Computed values

When AlY3 (space group Pm-3m, #221) is calculated with DFT-r2SCAN, the density is 4.43 g/cm³, the energy above competing phases is 64 meV/atom, the cohesive energy is 4.18 eV/atom and the states at Fermi level is 0.79 per eV per atom.